Relaxed structures from a DFT study of these cases:
- Ta in place of one Ti atom 1.0 Å below the Si-terminated C49-TiSi2(021) surface; axes a < c < b
- Ta in place of one Ti atom 1.3 Å below the Si-terminated C49-TiSi2(021) surface; axes a < c < b
- Ta in place of one Ti atom 4.2 Å below the Si-terminated C49-TiSi2(021) surface; axes a < c < b
- Ta in place of one Ti atom 4.5 Å below the Si-terminated C49-TiSi2(021) surface; axes a < c < b

They can include metastable forms, forms that only their symmetry keeps from distorting, and reference structures, such as a clean host or a free molecule. Many lattices were held, and may come from another functional. Learned potentials proposed many of the starting structures, and made any amorphous part.

A slab (48 Si, 1 Ta and 23 Ti atoms), relaxed in rev-vdW-DF2 with the first 24 atoms held:
72
Lattice="9.3262 0 0 -3.2944 8.7249 0 0 0 25.3" pbc="T T F"
Si 5.663 0.383 5.5
Si 7.674 3.291 5.5
Si 0.358 6.2 5.5
Si 3.088 2.163 5.871
Si 5.099 5.072 5.871
Si -2.217 7.98 5.871
Ti 8.273 0.728 6.526
Ti 0.958 3.636 6.526
Ti 2.968 6.545 6.526
Ti 5.544 2.615 6.798
Ti -1.771 5.523 6.798
Ti 0.239 8.431 6.798
Si 1.403 1.179 7.454
Si 3.414 4.087 7.454
Si 5.425 6.996 7.454
Si 6.144 0.051 7.824
Si 8.154 2.959 7.824
Si 0.839 5.868 7.824
Si 4.296 1.328 8.66
Si 6.307 4.237 8.66
Si -1.009 7.145 8.66
Si 9.037 0.2 9.031
Si 1.721 3.109 9.031
Si 3.732 6.017 9.031
Ti 6.915 1.667 9.703
Ti -0.401 4.575 9.701
Ti 1.61 7.484 9.703
Ti 2.174 0.645 10.008
Ti 4.186 3.555 10.008
Ti 6.196 6.462 10.009
Si 0.05 2.115 10.629
Si 2.06 5.023 10.629
Si 4.071 7.931 10.63
Si 4.777 0.996 10.984
Si 6.789 3.903 10.985
Si -0.527 6.811 10.985
Si 2.961 2.252 11.878
Si 4.971 5.16 11.88
Si -2.345 8.069 11.88
Si 7.672 1.144 12.225
Si 0.355 4.053 12.222
Si 2.366 6.96 12.225
Ti 5.549 2.613 12.842
Ti -1.762 5.516 12.843
Ti 0.242 8.428 12.842
Ti 0.816 1.589 13.134
Ti 2.823 4.492 13.133
Ti 4.835 7.403 13.138
Si 5.982 0.163 13.789
Si 8.007 3.061 13.811
Si 0.692 5.969 13.812
Si 3.491 1.885 14.224
Si 5.519 4.783 14.227
Si -1.799 7.689 14.227
Si 8.977 0.267 14.988
Si 1.628 3.173 14.996
Si 3.648 6.049 14.988
Si 6.266 2.138 15.476
Si -1.037 5.015 15.471
Si 0.94 7.925 15.476
Ti 2.11 0.692 16.038
Ti 4.119 3.598 16.038
Ti 6.146 6.497 16.021
Ta 3.489 8.334 16.203
Ti -0.555 2.521 16.25
Ti 1.467 5.445 16.25
Si 6.705 3.984 17.047
Si -0.632 6.861 17.047
Si 4.694 1.053 17.05
Si 9.15 0.123 17.33
Si 1.81 3.047 17.32
Si 3.843 5.938 17.33

A slab (48 Si, 1 Ta and 23 Ti atoms), relaxed in rev-vdW-DF2 with the first 24 atoms held:
72
Lattice="9.3262 0 0 -3.2944 8.7249 0 0 0 25.3" pbc="T T F"
Si 5.663 0.383 5.5
Si 7.674 3.291 5.5
Si 0.358 6.2 5.5
Si 3.088 2.163 5.871
Si 5.099 5.072 5.871
Si -2.217 7.98 5.871
Ti 8.273 0.728 6.526
Ti 0.958 3.636 6.526
Ti 2.968 6.545 6.526
Ti 5.544 2.615 6.798
Ti -1.771 5.523 6.798
Ti 0.239 8.431 6.798
Si 1.403 1.179 7.454
Si 3.414 4.087 7.454
Si 5.425 6.996 7.454
Si 6.144 0.051 7.824
Si 8.154 2.959 7.824
Si 0.839 5.868 7.824
Si 4.296 1.328 8.66
Si 6.307 4.237 8.66
Si -1.009 7.145 8.66
Si 9.037 0.2 9.031
Si 1.721 3.109 9.031
Si 3.732 6.017 9.031
Ti 6.915 1.668 9.703
Ti -0.401 4.575 9.702
Ti 1.609 7.483 9.703
Ti 2.175 0.646 10.008
Ti 4.185 3.554 10.008
Ti 6.195 6.463 10.005
Si 0.048 2.117 10.632
Si 2.057 5.024 10.632
Si 4.067 7.934 10.629
Si 4.778 0.995 10.984
Si 6.79 3.906 10.988
Si -0.529 6.809 10.988
Si 2.961 2.252 11.878
Si 4.962 5.17 11.862
Si -2.357 8.073 11.862
Si 7.67 1.143 12.227
Si 0.354 4.054 12.229
Si 2.367 6.962 12.227
Ti 5.555 2.605 12.842
Ti 0.252 8.424 12.842
Ti -1.765 5.519 12.855
Ti 0.815 1.585 13.134
Ti 2.826 4.494 13.134
Ti 4.832 7.406 13.143
Si 5.989 0.158 13.823
Si 8.005 3.061 13.825
Si 0.691 5.972 13.825
Si 3.501 1.878 14.221
Si 5.472 4.779 14.188
Si -1.811 7.734 14.188
Si 8.931 0.286 14.989
Si 1.635 3.169 14.994
Si 3.614 6.086 14.989
Si 6.275 2.115 15.491
Si -1.009 4.996 15.487
Si 0.965 7.925 15.491
Ti 2.116 0.683 16.008
Ti 4.13 3.596 16.008
Ta 6.155 6.491 15.99
Ti 3.477 8.342 16.248
Ti -0.533 2.516 16.275
Ti 1.479 5.427 16.275
Si 4.68 1.064 17.049
Si 6.696 3.985 17.063
Si -0.636 6.869 17.063
Si 9.158 0.101 17.321
Si 1.847 3.021 17.313
Si 3.867 5.939 17.321

A slab (48 Si, 1 Ta and 23 Ti atoms), relaxed in rev-vdW-DF2 with the first 24 atoms held:
72
Lattice="9.3262 0 0 -3.2944 8.7249 0 0 0 25.3" pbc="T T F"
Si 5.663 0.383 5.5
Si 7.674 3.291 5.5
Si 0.358 6.2 5.5
Si 3.088 2.163 5.871
Si 5.099 5.072 5.871
Si -2.217 7.98 5.871
Ti 8.273 0.728 6.526
Ti 0.958 3.636 6.526
Ti 2.968 6.545 6.526
Ti 5.544 2.615 6.798
Ti -1.771 5.523 6.798
Ti 0.239 8.431 6.798
Si 1.403 1.179 7.454
Si 3.414 4.087 7.454
Si 5.425 6.996 7.454
Si 6.144 0.051 7.824
Si 8.154 2.959 7.824
Si 0.839 5.868 7.824
Si 4.296 1.328 8.66
Si 6.307 4.237 8.66
Si -1.009 7.145 8.66
Si 9.037 0.2 9.031
Si 1.721 3.109 9.031
Si 3.732 6.017 9.031
Ti 6.913 1.67 9.7
Ti -0.396 4.572 9.701
Ti 1.606 7.484 9.7
Ti 2.173 0.646 10.008
Ti 4.185 3.555 10.008
Ti 6.193 6.464 10.019
Si 0.05 2.114 10.63
Si 2.062 5.023 10.63
Si 4.055 7.942 10.608
Si 4.775 0.997 10.985
Si 6.801 3.902 10.984
Si -0.522 6.8 10.984
Si 2.954 2.256 11.873
Si 4.982 5.13 11.886
Si -2.312 8.069 11.886
Si 7.663 1.167 12.217
Si 0.359 4.05 12.228
Si 2.342 6.961 12.217
Ti 5.552 2.611 12.841
Ti 0.245 8.426 12.841
Ti -1.76 5.515 12.853
Ti 0.811 1.587 13.135
Ti 2.824 4.497 13.135
Ta 4.824 7.411 13.132
Si 5.968 0.173 13.819
Si 8.014 3.06 13.824
Si 0.695 5.964 13.824
Si 3.488 1.887 14.213
Si 5.54 4.756 14.247
Si -1.765 7.679 14.248
Si 8.984 0.264 15.016
Si 1.628 3.173 14.993
Si 3.653 6.044 15.016
Si 6.281 2.106 15.49
Si -1.033 5.012 15.504
Si 0.976 7.922 15.49
Ti 2.123 0.688 16.018
Ti 4.128 3.587 16.018
Ti 6.146 6.497 16.017
Ti 3.49 8.333 16.24
Ti -0.538 2.515 16.262
Ti 1.478 5.432 16.262
Si 4.692 1.055 17.05
Si 6.695 3.964 17.058
Si -0.617 6.878 17.058
Si 9.147 0.109 17.333
Si 1.837 3.029 17.316
Si 3.856 5.946 17.333

A slab (48 Si, 1 Ta and 23 Ti atoms), relaxed in rev-vdW-DF2 with the first 24 atoms held:
72
Lattice="9.3262 0 0 -3.2944 8.7249 0 0 0 25.3" pbc="T T F"
Si 5.663 0.383 5.5
Si 7.674 3.291 5.5
Si 0.358 6.2 5.5
Si 3.088 2.163 5.871
Si 5.099 5.072 5.871
Si -2.217 7.98 5.871
Ti 8.273 0.728 6.526
Ti 0.958 3.636 6.526
Ti 2.968 6.545 6.526
Ti 5.544 2.615 6.798
Ti -1.771 5.523 6.798
Ti 0.239 8.431 6.798
Si 1.403 1.179 7.454
Si 3.414 4.087 7.454
Si 5.425 6.996 7.454
Si 6.144 0.051 7.824
Si 8.154 2.959 7.824
Si 0.839 5.868 7.824
Si 4.296 1.328 8.66
Si 6.307 4.237 8.66
Si -1.009 7.145 8.66
Si 9.037 0.2 9.031
Si 1.721 3.109 9.031
Si 3.732 6.017 9.031
Ti 6.92 1.665 9.705
Ti -0.397 4.572 9.705
Ti 1.609 7.484 9.715
Ti 2.175 0.646 10.015
Ti 4.188 3.554 10.01
Ti 6.196 6.46 10.01
Si 0.048 2.116 10.633
Si 2.059 5.023 10.635
Si 4.07 7.933 10.635
Si 4.783 1.018 10.975
Si 6.794 3.9 10.99
Si -0.547 6.799 10.975
Si 2.943 2.276 11.862
Si 4.979 5.154 11.886
Si -2.373 8.077 11.862
Si 7.673 1.145 12.229
Si 0.356 4.05 12.229
Si 2.398 6.939 12.233
Ti 5.557 2.603 12.851
Ti -1.757 5.515 12.851
Ta 0.262 8.416 12.86
Ti 0.813 1.587 13.133
Ti 2.828 4.49 13.143
Ti 4.84 7.402 13.143
Si 6.026 0.151 13.84
Si 8.007 3.061 13.826
Si 0.703 5.942 13.84
Si 3.488 1.919 14.218
Si 5.515 4.784 14.228
Si -1.847 7.693 14.218
Si 8.94 0.273 15.001
Si 1.619 3.173 15.001
Si 3.648 6.074 15.003
Si 6.277 2.109 15.497
Si -1.039 5.016 15.497
Si 0.984 7.916 15.514
Ti 2.12 0.683 15.997
Ti 4.128 3.594 16.02
Ti 6.139 6.502 16.02
Ti -0.54 2.523 16.271
Ti 1.478 5.422 16.276
Ti 3.491 8.335 16.276
Si 4.683 1.066 17.052
Si 6.693 3.97 17.059
Si -0.627 6.876 17.052
Si 9.167 0.123 17.32
Si 1.84 3.014 17.321
Si 3.853 5.933 17.325
